Calculated properties

| Formula | Symmetry | System | Method | Remark | Result |
|---|---|---|---|---|---|
| Bi on Ta's site in amorphous TaN | - | mean over sites | r²SCAN | not checked against measurements; a learned potential made the glass; some hops end in hardly any well; some hops differ from the host atom's; only 1 site gave a value; sites were chosen for an easy hop of the host's atom | vacancy-hop activation energy relative to Ta self-diffusion (migration barrier difference minus binding energy) -1.75 eV |
| Si | Fd-3m | in tension along [221], other stresses relaxed | r²SCAN | - | transverse strain along [1-10] at 1% tensile strain -0.1 %; transverse strain along [1-10] at 2.5% tensile strain -0.2 %; transverse strain along [1-10] at 5% tensile strain -0.4 %; transverse strain along [1-10] at 7.5% tensile strain -0.6 %; transverse strain along [1-10] at 10% tensile strain -0.7 %; transverse strain along [1-10] at 12.5% tensile strain -0.8 % |
| elementary step Mo(CO)(NO)* + * → Mo(NO)* + CO* on Mo(110) | - | - | harmonic transition-state theory on rev-vdW-DF2 | this method missed its lab check on barriers | decadic logarithm of the forward rate coefficient in s⁻¹ at 200 °C -0.6; decadic logarithm of the forward rate coefficient in s⁻¹ at 300 °C 1.7; decadic logarithm of the forward rate coefficient in s⁻¹ at 400 °C 3.3 |
| In3Ir | Pnma | r2SCAN structure, axes c < a < b | HSE06 | - | average carrier speed at the Fermi level 6.58 ×10⁵ m/s |
| reaction CH2CHCO* + O* → CHCHCO* + OH* on the Rh(111) surface | - | - | optB88-vdW//rev-vdW-DF2 | the same calculation in rev-vdW-DF2 missed its lab check | activation energy relative to the separately adsorbed reactants 1.50 eV |
| Cu adatom on the (210) surface of fcc Cu | - | in a larger cell of 180 sites, ideal cut | RPBE | the same calculation in r2SCAN missed its lab check; this ideal face wouldn't be stable in equilibrium | migration barrier along [001] 0.60 eV; hopping barrier across [001] 0.75 eV |
| aqueous [YCl2(OH)(H2O)4] | - | pentagonal bipyramidal, singlet | B3LYP-D4/C-PCM with 12 explicit outer waters | a species may have a lower form | average yttrium–chlorine bond length 2.796 Å; average yttrium–hydroxide bond distance 2.199 Å; mean yttrium–oxygen distance for inner-sphere water ligands 2.403 Å; number of H-bonds donated to outer-shell waters 8; number of hydrogen bonds accepted from outer-sphere water molecules 8 |
| elementary step Nb(CH3O)5* + * → Nb(CH3O)4* + CH3O* on Si-terminated NbSi2(10-12) | - | - | rev-vdW-DF2 | the saddle has no imaginary mode on a rigid slab | breaking Nb-O bond distance at the TS 2.84 Å; net charge on the adsorbate at the saddle point (Bader partitioning) -1.73 e; ZPE difference between transition state and initial state -0.02 eV |